Task: estimate the PBEsol result for monoclinic Ge13C3 [Cm].
Answer: mass per unit volume 5.548 g/cm³, mean nearest-neighbour (NN) spacing 2.171 angstrom, cell parameter a 12.17 angstrom, b-axis lattice constant 7.378 angstrom, c 8.914 angstrom and β (conventional cell) 132.8 degrees